Calculated properties

Calculations on a neutral P-on-Sb antisite in InAlPSb [P3m1, trigonal] (supercell of 36 atoms) with PBEsol yield a DOS near E_F (about ±0.4 eV) of 0.104 states/eV per atom.

Calculations on Ba2Ca2Ag4Te3SF4 [I4mm, tetragonal] with PBEsol+D3(BJ) (remark: doubtful: it includes the strain energy of another functional's geometry) yield a mixing energy relative to BaCaAg2Te2F2 and BaCaAg2S2F2 in the P4mm structure of 22.85 meV atom⁻¹.

Calculations on the Mg-Zr-Ir-Al compound MgZrIrAl [F-43m, cubic] with HSEsol yield a calculated bandgap of 1.4 eV.

With r2SCAN, we obtain for a neutral O interstitial in Ga3Al2B3P8 [P222] (32-atom cell) a maximum host-atom displacement of 0.514 Å.

With LDA, we obtain for a neutral vacant B site (site 1 of 3) in Al2B5N7 [Cm, monoclinic] (42-atom supercell, referenced to the pure elements) (remark: doubtful: it includes the strain energy of another functional's geometry) a defect formation energy of 8.0 eV.

Calculations on the lanthanum nickel germanide La3Ni3Ge2 [Cmcm, orthorhombic] with r²SCAN+rVV10 yield a DOS near E_F (about ±0.4 eV) of 0.749 states/eV per atom.

Calculations on MnP-type palladium monosilicide [Pnma, orthorhombic] with rMS-RPBEl yield a DOS near E_F (about ±0.4 eV) of 0.268 states/eV per atom.

Calculations on the Ta-Ti-W-Ru compound TaTi4WRu6 [Imm2, orthorhombic] with PET-OMat-S (machine-learned potential) yield a K_0 of 224 GPa.

With LDA, we obtain for the (11-20) Cd4SnS4Se surface [R3m, rhombohedral] (3.9 Å slab) a calculated bandgap of 2.0 eV.

Calculations on the Sm-Ag-Pb compound SmAgPb [P63mc, hexagonal] with r2SCAN (remark: doubtful: it includes the strain energy of another functional's geometry) yield a formation energy of -0.5 eV atom⁻¹.

Calculations on the (100) facet of W-Ru-Al compound WRu4Al3 [I4/mmm, tetragonal] (8.5 Å slab) with r2SCAN yield an average distance from each atom to its closest neighbor of 2.541 Å, a distance between the top and bottom atomic planes of the slab of 6.487 Å and a minimum distance between any two atoms of 2.495 Å.

With PBEsol, we obtain for Ni substituting for Zn (4-fold site) in Sr2Zn3InAl4 [C222] (1 in 9) a substitution energy E_sub of -0.1 eV.